DFT results

formula & symmetry & case & measured & method & remark & result \\
\hline
Si$_5$C$_3$ & #215 & ε$_{biax}$ = +1.5% in the (001) plane & - & PBE & - & strain energy 4.867 meV per atom; average in-plane normal stress (+ tensile, − compressive) 4.385 GPa \\
InGaAsP & Cm & - & - & PBE & - & calculated bandgap energy 0.16 eV \\
NbHfSi$_4$ & #22 & - & - & LDA & doubtful: it includes the strain energy of another functional's geometry & formation energy per atom -0.63 eV atom⁻¹ \\
chalcopyrite GaCuSe$_2$ & - & +1% uniaxial deformation along [110], cell otherwise fixed & unstrained GaCuSe2 (I-42d): band gap 1.63 eV & PBE+rVV10L & doubtful: the gap is so narrow that the bands may be crossed or inverted & calculated min. direct gap 0.142 eV \\